Within r2SCAN ΔSCF on r2SCAN+rVV10 geometries, a surface Hf atom (bonded to 7 O and F; 5.5 Å below the adsorbate-free surface's top heavy atom) beside intact adsorbed NMe3 on monoclinic HfO<sub>2</sub>(-111) fluorinated to 18.3 F atoms/nm² (coverage 0.76 × 10¹⁴ cm⁻²) (remark: its lab check passed, but had no case like this; the surface is metastable, as it has a lower form; its calibration, in a metal, may not carry over; a bond of the surface opens; less sure for a transition metal in a compound) is found to have a Hf 4f7/2 binding energy (referenced to the vacuum level of the adsorbate-free surface, calibrated to one measured line) of 23.91 eV.
Within r2SCAN, an added Cd atom in IrSi (Pnma) (having taken the site of one Ir, which it pushed off) is found to have a net Bader charge of cadmium of 0.42 e, a Cd site moment, m(Cd) of 0 Bohr magnetons, a trace of the relaxation volume tensor of 26.0 Å3, a closest Cd-Si contact of 2.52 Å and a closest Cd-Ir contact of 2.62 Å.